| compound | symmetry | system | theory | remark | result |
|---|---|---|---|---|---|
| AgCu2N | P4/mmm | - | PET-OMat-S (machine-learned potential) | without LO-TO splitting | highest-frequency Γ mode without LO–TO splitting 666 cm^-1 |
| MgHg2STe2 | P3m1 | - | DFT-PBEsol | without LO-TO splitting | highest-frequency Γ mode without LO–TO splitting 346 cm^-1 |
| ordered In0.5GaAl0.5S3 | R3 | - | SevenNet-0 (machine-learned potential) | - | C44 15.08 GPa; Poisson's ratio (Hill) 0.383; vL (polycrystal) 4.927 km/s; aggregate shear-wave velocity VS 2.148 km/s; elastic-constant Debye temperature TD 268.9 K |
| Cu3S2Se | P-6m2 | -4.5% biaxial strain in the (0001) plane, other dimensions held | DFT-PBEsol | - | electronic density of states near the Fermi level (within about 0.4 eV) 0.253 states/eV per atom; E(ε) − E(0) 61.41 meV per atom; mean in-plane stress σ∥ (positive = tensile) -13.89 GPa |
| Ba2SnMnO6 | P4/mmm | - | SevenNet-l3i5 (machine-learned potential) | not the ground state; without LO-TO splitting | highest-frequency Γ mode without LO–TO splitting 592 cm^-1 |
| ordered Si0.375Ge0.625 | Cm | - | DFT-PBE | - | formation energy from the elements 0.0 eV/atom |
| CdZnSe2 | R3m | +1% biaxial strain in the (0001) plane | DFT (LDA) | without LO-TO splitting | highest-frequency Γ mode without LO–TO splitting 218 cm^-1 |
| SbAsN2 | - | nanosheet, +2.25% equibiaxial in-plane strain | PET-MAD-S 1.6+D3(BJ) (machine-learned potential) | - | E(ε) − E(0) 8.389 meV per atom; average in-plane stress σ2D (+ tensile, − compressive) 1.813 N/m |